Simulation summary

H/Si(111) at a coverage of one H on every top-layer Si atom, etch step (*Si)3SiH + I(g) → (*Si)3Si• + HI(g) (I• taking H), simulation box with 1.15 nm² in-plane area / HSE06-D3(BJ)//r²SCAN+rVV10 (remark: this method missed its lab check on barriers; semilocal DFT tends to lower or remove radicals' barriers; the product is barely a minimum; the saddle may be that of another motion) / activation energy of the reverse reaction starting from the adsorbed products 0.03 eV
a Si dangling bond (backed by three O) near the interface of SiO2 on the polar faces of 4H-SiC, 4.6 Å into the amorphous SiO2 from interface 1, the Si face, (0001), of 4H-SiC against SiO2, total charge 0, reaction: Si• + NH3 → Si-NH2 + H / r²SCAN+rVV10 (remark: one path at one site in one model; the bonds that change differ from those named; not checked against measurements) / energy of the transition state relative to the final state 0.41 eV
α-cristobalite SiO2(101) with single silanols (one OH per surface Si) at 4.9 per nm², reaction O-Hf(NEt2)3* → O-Hf(NEt2)(NEtCHMe)* + HNEt2 (hydrogen transfer between ligands; following O-H* + Hf(NEt2)4 → O-Hf(NEt2)3* + HNEt2; the grafted Hf is bonded to one O and one OH of the surface), slab model with a 1.63 nm² lateral cell / r²SCAN+rVV10 (remark: not checked against measurements; other bonds change too) / reverse reaction barrier relative to the adsorbed product state 0.72 eV / overall energy barrier including desorption (largest rise from any state to a later one) 1.93 eV
Cl/Si0.5Ge0.5(100)-(2×1) at a coverage of one Cl on each dimer atom, etch step (*Ge)SiCl3 → *GeCl + SiCl2(g) (SiCl2 leaving; once the site has reacted with 2 HCl), at the Si initially coordinated to three Cl (2.03, 2.03, 2.04 Å) and one Ge (2.43 Å), cleavage of its 2.03 and 2.43 Å bonds, 1.22 nm² surface cell / r²SCAN+rVV10 (remark: this method missed its lab check on barriers; includes the strain of a crowded layer; may include the relief of strain in an etched pit; one random arrangement of the alloy) / activation energy of the reverse reaction starting from the adsorbed products 0.47 eV
AsGaIn≡As• centre near the interface of Al2O3 on As-terminated In0.5Ga0.5As(001), 1.4 Å into the In0.5Ga0.5As from interface 2, the lower As-terminated (001) face of In0.5Ga0.5As against Al2O3, total charge 0, reaction: among the atoms of As• + H2O, a step that breaks O-H and forms As-H / LC-ωPBE (remark: one path at one site in one model; a more direct path may be much lower; not checked against measurements) / energy of the transition state relative to the final state 0.44 eV
fluorinated (-111)-oriented slab of monoclinic HfO2 with 18.3 × 10¹⁴ fluorine atoms per cm², etch step *HfF5 + *O + HF(g) + H2O(g) → *HfF5-F + *O-H + H2O(g) (HF splitting its H-F bond over HfF5 and O, with H2O as the proton's relay), periodic surface cell, 1.31 nm² in area / ωB97M-V//r²SCAN+rVV10 (remark: not checked against measurements; a barrierless path may exist; a higher saddle may lie on the way; other bonds change too; the product isn't quite the equation's; the saddle covers only a later part of the step; the saddle covers only part of the step; the saddle may be that of another motion; the surface is metastable, as it has a lower form) / activation energy of the reverse reaction, measured from the adsorbed products 0.06 eV
Ge DB (Si3≡Ge•) near the relaxed-Si0.75Ge0.25(001)/SiO2 interface, 0.5 Å into the Si0.75Ge0.25 from interface 2, total charge 0, reaction: Ge• + H2 → Ge-H + H / HISS (remark: one path at one site in one model; the released atom ends up bonded, not free; the same calculation in HSE06 missed its lab check) / energy of the transition state relative to the final state 1.15 eV